First-principles data

We ran GGA-PBEsol on V4W3 (I4/mmm) and found that its average volume per atom is 14.1 Å³ per atom.
When W2Mo (Cmcm) is calculated with r²SCAN, the average volume per atom is 15.8 Å³ per atom.